At the r2SCAN meta-GGA level, FeEuNaH₆ in F-43m, cubic shows an electron density of states mass of 33 m_e, an effective density of conduction states at 300 K of 4.8e+21 per cm³, a distance to the next conduction band of its spin of 1.00 eV and a distance to the next valence band of its spin of 0.00 eV. According to r2SCAN+rVV10, HgO₂ in C2/m, monoclinic has an electron density of states mass of 1.0 m_e, an effective density of conduction states at 300 K of 2.6e+19 per cm³, a distance to the next conduction band of 3.04 eV, a hole mass of 1.0 m_e, a hole density of states mass of 2.6 m_e and an effective density of valence states at 300 K of 1e+20 per cm³. At the r2SCAN meta-GGA level, CrYS₃ in Pnma, orthorhombic shows an electron density of states mass of 0.56 m_e, an effective density of conduction states at 300 K of 1e+19 per cm³, a distance to the next conduction band of its spin of 0.37 eV, a hole mass of 0.56 m_e, a hole density of states mass of 0.69 m_e and an effective density of valence states at 300 K of 1.4e+19 per cm³. At the r2SCAN+rVV10 level, Pu₃BiRb₄Se₈ in R-3m, rhombohedral shows an electron density of states mass of 16 m_e, an effective density of conduction states at 300 K of 1.6e+21 per cm³, a distance to the next conduction band of its spin of 0.00 eV, a distance to the conduction bottom of the other spin of 0.66 eV, a hole density of states mass of 22 m_e and an effective density of valence states at 300 K of 2.5e+21 per cm³. At the r2SCAN+rVV10 level, KS2 in I-42d shows an electron density of states mass of 6.8 m_e, an effective density of conduction states at 300 K of 4.5e+20 per cm³, a distance to the next conduction band of 0.17 eV, a hole mass of 7.5 m_e, a hole density of states mass of 13 m_e and an effective density of valence states at 300 K of 1.1e+21 per cm³. At the r2SCAN meta-GGA level, Ti₂HfBa₃O₉ in P-3m1, trigonal shows an electron density of states mass of 2.7 m_e, an effective density of conduction states at 300 K of 1.1e+20 per cm³, a distance to the next conduction band of 0.00 eV, a hole mass of 2.1 m_e, a hole density of states mass of 6.2 m_e and an effective density of valence states at 300 K of 3.9e+20 per cm³. At the r2SCAN+rVV10 level, C26H24N2O6 in P-1 shows an electron density of states mass of 5.1 m_e, an effective density of conduction states at 300 K of 2.9e+20 per cm³, a distance to the next conduction band of 0.23 eV, a hole density of states mass of 16 m_e, an effective density of valence states at 300 K of 1.6e+21 per cm³ and a distance to the next valence band of 0.55 eV. According to r2SCAN meta-GGA, AlTaO4 in Cmmm has an electron density of states mass of 1.3 m_e, an effective density of conduction states at 300 K of 3.7e+19 per cm³, a distance to the next conduction band of 2.11 eV, a hole mass of 1.7 m_e, a hole density of states mass of 1.7 m_e and an effective density of valence states at 300 K of 5.5e+19 per cm³. According to r2SCAN+U, NiAgNa₂O₄ in P2/m, monoclinic has an electron density of states mass of 1.7 m_e, an effective density of conduction states at 300 K of 5.5e+19 per cm³, a distance to the next conduction band of its spin of 0.21 eV, a distance to the conduction bottom of the other spin of 0.04 eV, a hole mass of 1.8 m_e and a hole density of states mass of 2.1 m_e. At the r2SCAN meta-GGA level, Cr₂ErTlO₈ in P-3m1, trigonal shows an electron density of states mass of 4.7 m_e, an effective density of conduction states at 300 K of 2.5e+20 per cm³, a distance to the next conduction band of 0.00 eV, a hole mass of 3.4 m_e, a hole density of states mass of 7.8 m_e and an effective density of valence states at 300 K of 5.4e+20 per cm³. At the r2SCAN+rVV10 level, SmCsTe₂ in R-3m, rhombohedral shows an electron density of states mass of 1.2 m_e, an effective density of conduction states at 300 K of 3.3e+19 per cm³, a distance to the next conduction band of 2.02 eV, a hole mass of 0.54 m_e, a hole density of states mass of 1.1 m_e and an effective density of valence states at 300 K of 2.9e+19 per cm³. According to r2SCAN meta-GGA, LiSr2BiS4 in Imma has an electron density of states mass of 0.87 m_e, an effective density of conduction states at 300 K of 2e+19 per cm³, a distance to the next conduction band of 0.72 eV, a hole mass of 1.3 m_e, a hole density of states mass of 2.6 m_e and an effective density of valence states at 300 K of 1.1e+20 per cm³.